DFT results

Crystal  Space group  Case  Method  Remark  Maximum host-atom displacement Δr_max [Å]
InAl5As6  Cm  neutral O interstitial, 36-atom cell  GGA-PBEsol  -  0.563
Zr₂GeSiO₈  I-4, tetragonal  neutral O interstitial (Oᵢ), 24-atom simulation cell  DFT-LDA  -  0.531
CrMo₃N₄  P-3m1, trigonal  neutral O in an interstitial position (Oᵢ), 32-atom simulation cell  GGA-PBEsol  -  0.453
NbSi₂  P3₂12, trigonal  neutral Si vacancy (VSi), 27-atom simulation cell  r²SCAN  -  0.101
SnHfGe₂O₈  I-4, tetragonal  neutral O vacancy (VO) (2-fold site), 24-atom simulation cell  GGA-PBE  -  0.326
AlN  -  neutral O in an interstitial position (Oᵢ), 36-atom simulation cell  GGA-PBEsol  -  0.531
InScYN₃  P3m1, trigonal  neutral N interstitial (Nᵢ), 24-atom simulation cell  GGA-PBEsol  -  0.586
PtZn2  Fm-3m  neutral N interstitial, 24-atom cell  GGA-PBE  -  1.087
Zr₂Hf₃N₅  C2/m, monoclinic  neutral N interstitial (Nᵢ), 30-atom simulation cell  r²SCAN  -  0.338
AlGaSc₆C₂  P4/mmm, tetragonal  neutral Ga interstitial (Gaᵢ), 30-atom simulation cell  GGA-PBEsol  -  1.091
AlIn₂YO₆  R3, rhombohedral  neutral H in an interstitial position (Hᵢ), 40-atom simulation cell  GGA-PBEsol  -  0.216
GaB₂As₃  P3m1, trigonal  neutral F in an interstitial position (Fᵢ), 36-atom simulation cell  r²SCAN  -  0.080
Ga3Al2As5  P1  neutral As vacancy (site 3 of 5), 30-atom cell  GGA-PBEsol  doubtful: the cells may differ in a second way, such as a distortion that only some of them made, so their differences needn't come from the stated change  0.491
δ′-NbN  P6₃/mmc, hexagonal  neutral N interstitial (Nᵢ), 36-atom simulation cell  GGA-PBEsol  -  0.640
Pd  Fm-3m  neutral N interstitial, 27-atom cell  GGA-PBEsol  -  0.058
CdTe  -  neutral Cd interstitial (Cdᵢ), 32-atom simulation cell  GGA-PBEsol  -  0.088
CuAl₂  P-3m1, trigonal  neutral Cu interstitial (Cuᵢ), 27-atom simulation cell  GGA-PBE  -  0.311
rock-salt SnP  -  neutral O in an interstitial position (Oᵢ), 32-atom simulation cell  GGA-PBEsol  -  0.670
AuAsO₄  C2/c, monoclinic  neutral Li in an interstitial position (Liᵢ), 36-atom simulation cell  GGA-PBE  -  0.251
orthorhombic MgSiN₂  Pna2₁, orthorhombic  neutral Si interstitial (Siᵢ), 32-atom simulation cell  r²SCAN  -  0.914
PdTe  P4₂/m, tetragonal  neutral Pd interstitial (Pdᵢ), 32-atom simulation cell  GGA-PBEsol  -  1.346
ScGa3C3  P63/mmc  neutral H interstitial, 56-atom cell  GGA-PBE  -  0.138
spinel MgGa2O4  Fd-3m  neutral O interstitial, 28-atom cell  GGA-PBEsol  -  0.678
Al2NP  P3m1  neutral Al interstitial, 36-atom cell  GGA-PBE  -  1.123
B2 AlNi  -  neutral H in an interstitial position (Hᵢ), 32-atom simulation cell  GGA-PBEsol  -  0.145
Ru₂SrBaO₆  Amm2, orthorhombic  neutral O vacancy (VO) (site 3 of 4), 30-atom simulation cell  GGA-PBEsol  -  0.098
Mg14MoGa  Amm2  neutral H interstitial, 32-atom cell  GGA-PBEsol  -  0.066
1T-HfS₂  P-3m1, trigonal  neutral Li in an interstitial position (Liᵢ), 27-atom supercell at -1% (0001) epitaxial strain  PBE+D3(BJ)  -  0.198
NbTaO₅  Cm, monoclinic  neutral H in an interstitial position (Hᵢ), 28-atom simulation cell  GGA-PBE  -  0.332
Mg4SnSi3N8  P-4  neutral H interstitial, 32-atom cell  GGA-PBEsol  -  0.386
FeB-type HfSi  -  neutral B in an interstitial position (Bᵢ), 32-atom simulation cell  GGA-PBE  -  0.283
SnGeO₄  Cmmm, orthorhombic  neutral H in an interstitial position (Hᵢ), 24-atom simulation cell  GGA-PBE  -  0.242